First-principles data

Formula, Space group, Case, Theory, Remark, Result
tetragonal PdO, P42/mmc, "neutral O vacancy, 32-atom cell", GGA-PBEsol, -, calculated highest occupied to lowest unoccupied eigenvalue gap 0.000 eV
PtLaAs, P6₃/mmc, -, rev-vdW-DF2, -, electronic density of states near the Fermi level (within about 0.4 eV) 0.344 states/eV per atom
dimolybdenum carbide (Mo₂C), Pbcn, -, HSE, -, electronic density of states near the Fermi level (within about 0.4 eV) 0.448 states/eV per atom
Cd₂Gd, P6/mmm, "(11-20)-oriented surface, 4.9-Å-thick slab", r²SCAN, -, electronic density of states near the Fermi level (within about 0.2 eV) 0.984 states/eV per atom; electron spin polarization in an energy window around E_F 26.43 %; maximum local spin moment 7.785 μB
Ti₆Ta₂Si₅Ge₃, Pm, "zirconium replacing tantalum (Zr_Ta) (next to 3 Ge, 5 Si, 2 Ta and 2 Ti), on 1 of 4 sublattice sites", GGA-PBEsol, -, electronic density of states near the Fermi level (within about 0.4 eV) 0.603 states/eV per atom
AlScY₂O₆, P2₁/c, "(010)-oriented surface, 11.1-Å-thick slab", HSE, -, E_surf 1.38 J m⁻²
Zn₂Hg₂MgTe₅, I-4m2, "(100)-oriented surface, 4.5-Å-thick slab", r²SCAN, -, E_surf 0.20 J m⁻²
Nb3VGa2C2, P3m1, "(11-20) surface, 7.7 Å film", GGA-PBEsol, -, E_surf 2.75 J m⁻²
K2NiF4-type dicalcium silicate, -, -, DFT-LDA, -, calculated energy gap 4.21 eV
SrCF, C2/m, "(010)-oriented surface, 10.2-Å-thick slab", PBEsol+D3(BJ), -, CBM depth below vacuum 1.28 eV
RuV₁₁, Immm, "(001)-oriented surface, 6.2-Å-thick slab", GGA-PBEsol, -, electronic density of states near the Fermi level (within about 0.2 eV) 1.446 states/eV per atom
HfSnS4, Pmc21, "sheet, 1 layer", TASK, -, IP 7.08 eV
BiCu₂LaO₂Te₂, P4mm, -, HSE, -, calculated largest energy gap near the Fermi level 0.664 eV; calculated highest occupied to lowest unoccupied eigenvalue gap 0.664 eV
PtTiGe₂, Pmc2₁, "(010)-oriented surface, 12.9-Å-thick slab", DFT-LDA, doubtful: it includes the strain energy of another functional's geometry, E_surf 1.67 J m⁻²
HfCa₂O₄, Pbam, "(100)-oriented surface, 5.7-Å-thick slab", HSE, -, IP 5.92 eV
B20 AlPd, -, "vanadium replacing palladium, 3.12% V-doped", HSE12s, -, electron spin polarization in an energy window around E_F 3.41 %; net μ_spin per cell 3.337 μB; maximum local spin moment 2.650 μB